DFT results

We ran HSE06 on N on O's site near the interface of monoclinic HfO2(001) on amorphous SiO2 (0.5 Å into the monoclinic HfO2 from interface 2, at a site bonded to 2 Hf + 1 Si) (remark: one site in one model) and found that its net spin moment (charge state +2) is 1 μB, its length of the N atom's shortest bond, to Si (charge state +2) is 1.724 Å, its intrinsic atomic orbital (IAO) charge of the N atom (charge state +2) is -0.75 e and its largest Hirshfeld spin of one atom, on N (charge state +2) is 0.73 μB. We ran r2SCAN-D4/SMD//B3LYP-D4 on the aqueous cleavage of the In-N bond of In(OH)F(H2O)-NHIn(OH)2(H2O) (a cluster model of InN) by HCl (3 further explicit waters, etchant at 1 mol/L, its parts already together, a path on which the metal first binds the new group) (remark: this method missed its lab check; the metal has fewer neighbors than in many solids, so may react far more easily than its film; the metal may hold too few waters; ωB97M-V's barriers on metals are below measured ones; forms with a further bridge, which can be much lower, were left out) and found that its Gibbs energy barrier at 25 °C (largest rise from the reactants or any minimum reached first) is 59.0 kJ/mol and its log10 of the Eyring rate per bond in s⁻¹ (25 °C, 1 mol/L of preassociated etchant) is 2.5. When Ge on Si's site next to a vacancy of C in 4H-SiC [P63mc] (on the hexagonal site of Si and the quasi-cubic site of C, net spin 0 μB at charge 0 and 1 μB at charge -1, in a metastable form at charge -1) is calculated with DD-r2SCAN (remark: such barriers missed their lab check, and real ones can be far lower), the Marcus capture barrier (electron capture at charge 0) is 0.01 eV and the Marcus capture barrier (hole capture at charge -1) is 2.13 eV. We ran transition-state theory on r2SCAN+rVV10 on the reaction O-Zr(C5H5)(NMe2)2* → O-ZrH(C5H5)(NMe2)* + MeN=CH2 (β-hydride elimination; following O-H* + ZrCp(NMe2)3 → O-Zr(C5H5)(NMe2)2* + HNMe2; the grafted Zr is bonded to two O of the surface) on hydroxylated monoclinic ZrO2(-111) with 4.5 bridging OH/nm² (A = 1.33 nm² per surface cell) (remark: not checked against measurements; a lower path may exist; the saddle may be that of another motion) and found that its log10 of the rate constant of crossing the barrier in s⁻¹ (100 °C) is -15.9, its log10 of the rate constant of crossing the barrier in s⁻¹ (200 °C) is -9.6, its log10 of the rate constant of crossing the barrier in s⁻¹ (300 °C) is -5.6 and its log10 of the rate constant of crossing the barrier in s⁻¹ (400 °C) is -2.7. We ran rev-vdW-DF2 on the band of the C-H stretch of CH3 bonded to Al and Mo (the lower in wavenumber of 2 such; one mode per cell) at the reacting site after the step AlMe3 → AlMe2* + Me* on uncovered (110) face of molybdenum (in-plane cell area of 1.1 nm²) (remark: such values missed their lab check in r2SCAN+rVV10; the product may have lower forms) and found that its harmonic wavenumber is 2635 cm-1. When an O atom (neighbours Zn at 2.08 Å (which has 4 O), In at 2.11 Å (4 O), In at 2.11 Å (5 O), In at 2.35 Å (6 O); 1.98 Å from the defect) at an O vacancy (charge +2; the missing O was bonded to 2 In and 2 Zn; nearest metals Zn at 2.1 Å, In at 2.3 Å, In at 2.3 Å, Zn at 2.4 Å and Zn at 3.5 Å) in a-InGaZnO (In:Ga:Zn = 2:1:3) (spectrum broadened by 1 eV, photon energies calibrated using the experimental ZnO peak) is calculated with LAK with a full core hole on r2SCAN geometries (remark: not checked against measurements; a learned potential made the glass), the peak cross-section of the O K-edge absorption (1st of 4 peaks) is 0.88 Mb, the peak cross-section of the O K-edge absorption (2nd of 4 peaks) is 0.73 Mb, the peak cross-section of the O K-edge absorption (3rd of 4 peaks) is 0.58 Mb and the peak cross-section of the O K-edge absorption (4th of 4 peaks) is 0.50 Mb. We ran r2SCAN+rVV10 on a free-standing (001) slab of monoclinic (P21/c) HfO2 with 6 cation layers (2×1 cell, bare, 1 Be on Hf sites and 1 O vacancy per 53 Å² cell, dopants in the outermost cation layer) (remark: not checked against measurements) and found that its solution energy (taking up wurtzite BeO and giving off monoclinic HfO2) is 0.466 eV per Be and its change on doping in the vacuum-level step (face near the dopants minus far face) is -0.20 eV. We ran PBE0-D3(BJ)//ωB97X-D3(BJ) on the bimolecular oxidative-addition reaction between PtCl2(CO)2(g) and HBr(g) producing PtHBrCl2(CO)2(g) (remark: the same calculation in ωB97M-V missed its lab check on activation energies) and found that its activation enthalpy at 298 K (from separated reactants, singlet path) is 158.6 kJ/mol.